[r²SCAN] SnPb4CGe4 (R3m): formation enthalpy = 0.51 eV per atom
[DFT-LDA] SbNi2AlO6 (R3, #146) (remark: doubtful: it includes the strain energy of another functional's geometry): formation enthalpy = -1.63 eV per atom